Formula & Symmetry & Case & Method & Remark & Result \\
\hline
In5Bi(10-10) slab & R32, no. 155 & film thickness 9.9 Å & r²SCAN+SOC & doubtful: it includes the strain energy of another functional's geometry & surface energy 0.27 J/m2 \\
Bi5SbS3Te6 & - & Se substituting for Te (site 2 of 6) in a sheet, 1 in 12 & r²SCAN & doubtful: the cells may differ in a second way, such as a distortion that only some of them made, so their differences needn't come from the stated change & ionization energy 5.42 eV \\
Ca2IrPd3Ga4 & C222, no. 21 & Sn_{Ga} defect (site 1 of 3), on 1 of 12 sublattice sites & HSEsol & - & density of states within about 0.4 eV of the Fermi level 0.338 states/eV per atom \\
MgCd3S4 & P3m1, no. 156 & Cu_{Mg} defect, on 1 of 4 sublattice sites & GGA-PBEsol & - & substitution energy 3.31 eV \\